DFT results

PET-OMat-S (machine-learned potential) predicts that L21 AlRu$_{2}$Nb (+1.5% (001) biaxial strain, out-of-plane dimension fixed) (remark: without LO-TO splitting) has a highest optical phonon frequency at Γ of 284 1/cm.